First-principles data

## gas-phase dissociative ionization e⁻ + Rh(EtCp)(C2H4) → Rh(C2H4) + EtCp⁺ + 2 e⁻
B2GP-PLYP-D3(BJ)//ωB97X-D3(BJ) results
remark: not checked against measurements; a ground state's spin is unsure
thermochemical threshold energy at 0 K: 11.39 eV

## the reaction CH3CCH* → CH2CCH* + H* on N/Ti-terminated TiN(100)
optB88-vdW//rev-vdW-DF2 results
remark: the same calculation in rev-vdW-DF2 missed its lab check
activation barrier from the adsorbed reactant: 1.04 eV
energy of the transition state relative to the gas-phase reactant: 0.43 eV

## rutile MgF2 in P42/mnm, C on F's site
DFT-HSE06 results
remark: this charge state isn't settled
distance from the C atom to its nearest neighbour, F (charge +1): 1.45 Å
displacement of the C atom from the lattice site (charge +1): 0.66 Å
distance from the C atom to its nearest neighbour, Mg (charge -2): 2.05 Å
displacement of the C atom from the lattice site (charge -2): 0.91 Å
distance from the C atom to its nearest neighbour, Mg (charge -3): 2.08 Å
displacement of the C atom from the lattice site (charge -3): 1.27 Å

## amorphous SiO2 with 4.1 OH/nm², triisobutylaluminium adsorbed, A = 1.45 nm² per cell
r²SCAN+rVV10 results
remark: one patch of a glass that a learned potential made; the slab has a lower form
shortest distance from the molecule's Al to the surface's O: 1.99 Å
net Bader charge of the adsorbed molecule: 0.05 e

## Pt in Fm-3m, free-standing (111) nanofilm (thickness 2.26 nm), 10-atomic-layer film with current flowing along [1-21] at 300 K
RPBE on rescaled PBEsol geometries results
remark: not checked against measurements
ballistic conductance per width (Fermi level shifted by -0.2 eV): 51.0 G₀/nm
ballistic conductance per width (Fermi level shifted by -0.1 eV): 53.2 G₀/nm
ballistic conductance per width (Fermi level shifted by +0.1 eV): 42.7 G₀/nm
ballistic conductance per width (Fermi level shifted by +0.2 eV): 34.6 G₀/nm

## Heusler GaPd2Sc, relaxed using the r2SCAN functional
r²SCAN + SOC results
remark: the lattice has imaginary phonons at 295 K in one or more functionals
mean Fermi velocity: 6.80 ×10⁵ m/s

## cubic La2O3 in Ia-3, Ge on La's site, on the 8a site with 6 O neighbours at a mean 2.45 Å
DD-RSH-CAM results
distance from the Ge atom to its nearest neighbour, O (charge +1): 1.76 Å
displacement of the Ge atom from the lattice site (charge +1): 0.73 Å
distance from the Ge atom to its nearest neighbour, O (charge -1): 1.91 Å
displacement of the Ge atom from the lattice site (charge -1): 0.61 Å

## gaseous Sc(OMe)⁻, doublet, anion of: methoxoscandium
ωB97X-D3(BJ) results
Hirshfeld charge on the Sc atom: -0.57 e
Hirshfeld charge on the methoxo ligand: -0.43 e
Hirshfeld spin population on the Sc atom: 0.99
Hirshfeld spin population on the methoxo ligand: 0.01